DFT results

We ran r2SCAN+rVV10 on the band of the Mo-O stretch of O bonded to Mo (the higher in wavenumber of 2 such; one mode per cell) at the reacting site after the step O-SiMe3* + MoO2Cl2 → O-MoO2Cl* + SiMe3Cl (earlier: SiMe3(NMe2) binds at O-H and loses NMe2 as HNMe2) on hydroxylated (101) face of α-cristobalite SiO2 with 4.9 OH nm⁻² present as single silanols (cell area 1.6 nm²) (remark: such values missed their lab check in r2SCAN+rVV10; the product may have lower forms) and found that its harmonic normal-mode frequency is 1015 cm^-1 and its harmonic band position after H → D exchange is 1012 cm^-1.
We ran transition-state theory on r2SCAN+rVV10 on the etch step NF3(g) → F (on 2 Zr) + NF2 (near the surface, with no covalent bond to it) (NF3 breaking its N-F bond) on clean monoclinic ZrO2(001) surface (1.07 nm² surface cell) (remark: not checked against measurements; the surface is metastable, as it has a lower form) and found that its log10 of the gas-surface reaction rate per open site in s⁻¹ at 1 Torr and 250 °C, gas phase as the initial state is 4.8, its log10 of the gas-surface reaction rate per open site in s⁻¹ at 1 Torr and 600 °C, gas phase as the initial state is 3.9, its lg(k/s⁻¹) at 25 °C, reactant already adsorbed is 10.4, its lg(k/s⁻¹) at 250 °C, reactant already adsorbed is 11.4 and its lg(k/s⁻¹) at 600 °C, reactant already adsorbed is 12.0.
When C substituting for Ga at the (111) coherent twin boundary in cubic Ga1 P1 [F-43m] (rotational twin, q = +1, referenced to the corresponding bulk site on the polar fault's low-energy side) is calculated with PBEsol on rescaled r2SCAN geometries (VASP) (remark: not checked against measurements; uncertain by about 0.005 eV from the potential step across the fault), the site energy E_site in hexagonal (ABA) stacking at a distance of 1.2 Å from the central plane of the fault in the anion-face direction is 0.037 eV and the site energy at 2.0 Å from the fault center toward the cation face (cubic stacking) is -0.035 eV.
When W on Hf's site next to a vacancy of O in monoclinic HfO2 [P21/c] (on the O site with 3 Hf neighbours at a mean 2.08 Å, net spin 2 μB at charge 0 and 3 μB at charge -1, in a metastable form at charge 0) is calculated with HISS (remark: the host also self-traps holes; such values missed their lab check), the 0 K emission peak width (FWHM) for capture of a VBM hole by the -1 charge state is 0.54 eV.
When the reaction PtF* → Pt* + F* on Pt(111) is calculated with harmonic transition-state theory on rev-vdW-DF2 (remark: this method missed its lab check on barriers), the log10(k1/s⁻¹), forward step, T = 200 °C is 0.8, the log10(k1/s⁻¹), forward step, T = 300 °C is 2.8, the log10(k1/s⁻¹), forward step, T = 400 °C is 4.2 and the common logarithm of the rate constant of the back reaction in s⁻¹ per site, at 300 °C and unit coverages is 11.0.
We ran r2SCAN-D4/SMD//B3LYP-D4 on Ge–Ge bond rupture on H₂O attack in aqueous medium (germanium represented by the cluster Ge(GeH3)(OH)F–GeH3) (microsolvated by 3 additional waters, in pure water, associative channel) (remark: this method missed its lab check; in ωB97M-V/SMD it lies below a neighboring minimum, so is no barrier from that side) and found that its ΔG(separated reactants → TS1) for Ge-O formation with 2 H transfers at 25 °C is 50.3 kJ/mol and its Gibbs free energy of TS3 (H transfer) relative to the separated reactants at 25 °C is 112.7 kJ/mol.
When the ligand transfer F* + SiF3Cl → Cl* + SiF4, which hands Cl to a top Ga atom (originally bonded to 3 F and 2 O) on F-terminated β-Ga2O3(010) (11.6 F/nm²) (1.37 nm² surface cell) is calculated with RPBE//r2SCAN+rVV10 (remark: not checked against measurements; the ligand ends on another atom; the surface is metastable, as it has a lower form), the reaction energy at infinite separation of both reactants and products is -0.68 eV.
We ran TASK on r2SCAN geometries on Ia-3 In2O3 with 4.8×10²⁰ Nb atoms/cm³ occupying 1.56% of the In positions (periodically repeated neutral dopants, site with 6 O neighbors and point symmetry 2, r2SCAN lattice constants of the pristine host, no SOC) (remark: not checked against measurements) and found that its mean energy of the lowest Nb d level in the conduction band above the valence band edge is 3.96 eV, its E_min(Nb d, CB) − E_VBM is 3.84 eV, its lowest CB-resonant Nb d band top above the valence-band top is 4.13 eV, its filling of the lowest Nb d level in the conduction band is 1 % and its Nb weight of the lowest Nb d level in the conduction band is 58 %.
When a C vacancy with added 2 H near the interface of nitrided SiO2 on the polar faces of 4H-SiC (3.8 Å into the 4H-SiC from interface 1, the Si face, (0001), of 4H-SiC against nitrided SiO2) is calculated with r2SCAN meta-GGA (remark: one site in one model; this method missed its lab check), the bond length Si-H (q = +1) is 1.553 Å, the Si-H stretch harmonic vibrational frequency in the +1 charge state is 1576 cm^-1, the anharmonic silicon-hydrogen stretching wavenumber, charge +1 is 1394 cm^-1, the harmonic Si–deuterium stretch wavenumber, q = +1 is 1134 cm^-1 and the anharmonic Si-D stretching frequency, charge state +1 is 1035 cm^-1.
We ran r2SCAN meta-GGA on a Ga atom (bonded to 5 O; 3.58 Å from the defect) at interstitial H (charge -1; as H on metal; nearest metals In at 1.9 Å, In at 2.3 Å, Ga at 3.0 Å, Ga at 3.1 Å and In at 3.2 Å) in amorphous In-Ga oxide (In:Ga = 2:1) (remark: such values missed their lab check; a learned potential made the glass; usually not the lowest form at this charge) and found that its ⁷¹Ga QCC (C_Q) is 13.8 MHz and its electric-field-gradient (EFG) asymmetry η is 0.66.
We ran r2SCAN+rVV10 on the band of the Ge-O stretch of OH bonded to Ge (4 modes per cell) at the reacting site before the step O-H* + SiMe3(NMe2) → O-SiMe3* + HNMe2 on Ge(100)-2×1 saturated with one OH and one H per dimer (OH groups aligned on one side of the row) (cell area 1.3 nm²) (remark: not checked against measurements) and found that its per-cell infrared absorption intensity for light polarized normal to the surface is 100 km/mol.
When the band of the Al-O stretch of OH bonded to Al (mixed with the bend of OH bonded to Al; 3 modes per cell) at the reacting site before the step O-H* + Hf(NMe2)4 → O-Hf(NMe2)3* + HNMe2 on AlN(10-10) with all Al on-top sites singly occupied by OH and all N on-top sites by H (cell area 0.9 nm²) is calculated with rev-vdW-DF2, the ω_harm (intensity-weighted mean) is 757 cm^-1.
We ran rev-vdW-DF2 on the reaction SiH3Cl* → SiH3* + Cl* on Si-terminated IrSi(011) (axes b < a < c) precovered with 19.1 Ir per nm² (1.57 nm² cell) (remark: this method missed its lab check on clean surfaces' barriers; it may split as it lands; the path may rise further; only an estimate, as no saddle converged; a reactant or product has no intact minimum; further bonds break past the saddle) and found that its forward activation barrier from the adsorbed reactant is 0.19 eV.
When ZnO (space group P63mc) with 1.39% Mn occupancy of the Zn sites (5.9×10²⁰ Mn atoms per cm³) (without spin-orbit coupling, periodic arrangement of neutral dopant atoms, undoped bulk r2SCAN cell dimensions) is calculated with TASK on r2SCAN geometries (remark: not checked against measurements), the spin magnetic moment per dopant atom is 5 μB, the local magnetic moment of Mn is 4.55 μB and the local magnetic moment on the neighbors of Mn is 0.10 μB.
We ran HSE06 hybrid DFT on Tc_Sn in rutile SnO2 [P42/mnm] (charge +2, spin 1/2, about D2h symmetry, nucleus: Tc with 6 O at 1.89 to 1.93 Å, part of the defect and with the most spin) and found that its spin-up minus spin-down electron count in the atom's Voronoi cell is 0.844 electrons, its PAW-sphere s spin population of the atom is 0.005 electrons, its p contribution to the site's PAW-sphere spin magnetisation is 0.004 electrons, its d-projected spin magnetization within the atom's PAW sphere is 0.821 electrons and its f-orbital spin population in the atom's PAW sphere is 0.001 electrons.
When the nearest metal to an H on metal at interstitial H (charge -1) in amorphous In-Zn oxide (In:Zn = 1:1) is calculated with LAK ΔSCF on r2SCAN geometries (remark: not checked against measurements; a learned potential made the glass; without the cell's charged background, about 0.2 eV higher per unit of positive charge; some sites aren't minima in HSE06; some sites include a lasting rearrangement of the glass; most sites probably have a lower form), the avg. ΔBE(In 3d) (11 In sites, vs. mean In BE of the defect-free film) is -0.16 eV, the In 3d BE shift vs. the defect-free film's In mean (lowest of 11 In sites) is -0.47 eV, the highest In 3d core-level shift among 11 In sites, relative to the mean In 3d binding energy of the defect-free film is 0.43 eV, the ΔEB(In 3d) averaged over the 5 sites with a first coordination shell of 4 O and 1 H, measured from the mean In value in the film without defects is -0.19 eV and the ΔEB(In 3d) averaged over the 5 sites with a first coordination shell of 5 O and 1 H, measured from the mean In value in the film without defects is -0.25 eV.